Calculated properties

Ba<sub>3</sub>Al<sub>2</sub>Ge<sub>4</sub> (C2/m, no. 12) by PBEsol → minimum nearest-neighbour distance 2.555 Å
dicalcium cuprate (Immm, no. 71), substitutional Na on the Ca site, site fraction 1/10 by HISS → density of states within about 0.4 eV of the Fermi energy 0.058 states/eV per atom
CaRu2Zn2B (P4/mmm), Cu substituting for Ru, 1 in 8 by PBEsol → density of states within about 0.4 eV of the Fermi energy 0.523 states/eV per atom
CdHg<sub>2</sub>S<sub>2</sub>Se (C2, no. 5), substitutional Sb on the Se site, site fraction 1/4 by r2SCAN+D3(BJ) → substitution energy E<sub>sub</sub> 1.36 eV
Sn2GeTe4 (C2/m) by HISS+SOC → theoretical band-gap energy 0.00 eV
(010) ordered Si<sub>1.5</sub>Ge<sub>0.5</sub>C surface (Cm, no. 8), film 7.8 angstroms in thickness by r2SCAN → surface formation energy 1.44 J m⁻²
Sr<sub>6</sub>Pt<sub>2</sub>Au (P-31m, no. 162) by PBEsol (remark: without LO-TO splitting) → highest phonon wavenumber at q = 0 (without LO–TO splitting) 142 1/cm
(10-10) LuIrSn surface (P-62m, no. 189), film 19.3 angstroms in thickness by r2SCAN+SOC (remark: doubtful) → density of states within about 0.2 eV of the Fermi energy 0.592 states/eV per atom
Cr2NiB2 (Immm), (010) surface, 10.8 Å film by HSE06 → theoretical band-gap energy 0.00 eV
Sc<sub>3</sub>UCo<sub>6</sub>Ge<sub>2</sub> (P3m1, no. 156), substitutional Si on the Ge site (site 1 of 2), doped with 16.7% silicon by TM → density of states within about 0.4 eV of the Fermi energy 1.056 states/eV per atom
ordered Hf<sub>0.5</sub>Ti<sub>3.5</sub>CN (Pmm2, no. 25), substitutional P on the C site (site 2 of 2), site fraction 1/8 by HSE06 → substitution energy E<sub>sub</sub> 0.54 eV
(100) MgCe<sub>2</sub>Cu<sub>2</sub> surface (P4/mbm, no. 127), film 7.7 angstroms in thickness by PBEsol → nearest-neighbor distance averaged over all atoms 2.728 Å, geometric slab thickness excluding atomic radii 6.349 Å, minimum nearest-neighbour distance 2.593 Å
SrMn2F6 (C2/m), (010) surface, 4.1 Å film by HSEsol (remark: not the ground state) → highest spin moment of any atom 4.285 μ_B
PbGeGa<sub>2</sub>F<sub>10</sub> (C2, no. 5) by DD-RSH-CAM → theoretical band-gap energy 7.40 eV
TaAu<sub>4</sub> (I4/mmm, no. 139), substitutional Ti on the Ta site, site fraction 1/5 by MS1 → density of states within about 0.4 eV of the Fermi energy 0.478 states/eV per atom
In<sub>2</sub>Ga<sub>4</sub>As<sub>5</sub>Sb (C2, no. 5), substitutional Te on the As site (site 1 of 3), site fraction 1/10 by PBEsol (remark: doubtful: it relaxed to a cell whose proportions differ from the given one's by over 8%) → substitution energy E<sub>sub</sub> 0.42 eV
Ni<sub>5</sub>SiSeS (Cmcm, no. 63) by r2SCAN+D3(BJ) → density of states within about 0.4 eV of the Fermi energy 0.542 states/eV per atom, energy of mixing ΔE<sub>mix</sub> (reference states: Ni<sub>5</sub>SiSe<sub>2</sub> and Ni<sub>5</sub>SiS<sub>2</sub>, both in space group I4/mmm) -0.796 meV per atom
LaAu4Ag2 (I4/mmm) by r2SCAN-L → density of states within about 0.4 eV of the Fermi energy 0.470 states/eV per atom
YAg<sub>2</sub>Al<sub>2</sub> (Cmme, no. 67), substitutional In on the Al site (5-fold site), site fraction 1/12 by r2SCAN → density of states within about 0.4 eV of the Fermi energy 0.466 states/eV per atom
K<sub>2</sub>BC<sub>3</sub>N<sub>3</sub> (Fdd2, no. 43), substitutional S on the N site (4-fold site), site fraction 1/12 by PBEsol → total spin moment per cell 1 μ_B, highest spin moment of any atom 0.279 μ_B
orthorhombic dicobalt silicide, substitutional Pt on the Co site (site 1 of 2), site fraction 1/16 by r2SCAN → cell length a 4.921 Å, b-axis lattice constant 3.732 Å, c-axis lattice parameter 7.003 Å, average of the 13 shortest interatomic distances from the doping site 2.576 Å, relative variation of the volume per atom 2.725 %
(110) La<sub>4</sub>YAu<sub>5</sub> surface (P4/mmm, no. 123), film 5.2 angstroms in thickness by HSE06 (remark: doubtful: it includes the strain energy of another functional's geometry) → surface formation energy 0.81 J m⁻²
PdAuBi6 (R-3), (11-20) surface, 3.5 Å film by HSE06 (remark: doubtful: it includes the strain energy of another functional's geometry) → surface formation energy 0.42 J m⁻²
Sc4BiS2 (P21/m), Pb substituting for Bi, 1 in 4 by HSE06 → substitution energy E<sub>sub</sub> 0.48 eV